Compound & System & Functional & Remark & Initial-state term of ΔE_B(W 4f7/2) relative to W attached to 6 F in WF₆ gas [eV] \\
\hline
AlN(101̄0) with coadsorbed OH and H, one on each first-layer Al and N atom, respectively & W atom (in F5W; bonded to 5 F, and to O of the surface) of the adsorbed product of the step O-H* + WF6 → O-WF5* + HF, coverage 1.08 × 10¹⁴ cm⁻² & r²SCAN ΔSCF on r²SCAN+rVV10 geometries & not checked against measurements; the surface is metastable, as it has a lower form; the product may have lower forms; less sure for a transition metal in a compound & -1.47 \\